DFT results

Q: What does DFT (PBE) give for orthorhombic LiMnCrF6 (Immm)?
A: The maximum on-site magnetic moment is 4.03 Bohr magnetons, the magnetic polarization J is 0.70 T and the energy change from FM to the most stable non-FM ordering is 6.8 meV per magnetic atom.
Experimentally, LiMnCrF6 (phase not stated) has a saturation moment per atom of 0.456 μB (4.2 K).

Task: estimate the r²SCAN+U result for orthorhombic Co5Mn2O8 (Immm).
Answer: maximum on-site magnetic moment 4.19 Bohr magnetons, magnetic polarization J 0.38 T and energy change from FM to the most stable non-FM ordering -57 meV per magnetic atom

Q: What does DFT (r2SCAN) give for hexagonal TiPdAl (P6_3/mmc)?
A: The maximum on-site magnetic moment is 0.45 Bohr magnetons, the magnetic polarization J is 0.00 T, the absolute spin polarisation at the Fermi level is 0.0 % and the energy change from FM to the most stable non-FM ordering is -14 meV per magnetic atom.

Task: estimate the DFT (r2SCAN) result for δ-AgV2O5.
Answer: maximum on-site magnetic moment 0.52 Bohr magnetons, magnetic polarization J 0.12 T and energy change from FM to the most stable non-FM ordering 0.0 meV per magnetic atom